First-principles data

Formula & Symmetry & Case & Method & Remark & Result \\
\hline
amorphous Mo80Al20 & - & melt-quenched & PBEsol & one sample is partly crystalline; not fully relaxed; a learned potential made the glass & density of states at the Fermi level 0.75 states/(eV atom) \\
titanium mononitride & #225 & unsupported (100) film with a thickness of 0.64 nm, made, 3 atomic layers & RPBE on rescaled r2SCAN geometries & - & density of states at the Fermi level 0.406 states/(eV atom) \\
molybdenum & #229 & unsupported (111) film with a thickness of 0.73 nm, made, 8 atomic layers, with 5.8 Cl atoms/nm² adsorbed in an ordered layer on the top face & PBEsol on rescaled r2SCAN geometries & - & density of states at the Fermi level (per atom of the conductor) 0.853 states/(eV atom) \\
rhodium aluminide & #221 & unsupported (100) film with a thickness of 3.13 nm, made, 21 atomic layers, both faces Al-terminated & r²SCAN & magnetic here, unlike the bulk, perhaps spuriously & density of states at the Fermi level 0.281 states/(eV atom) \\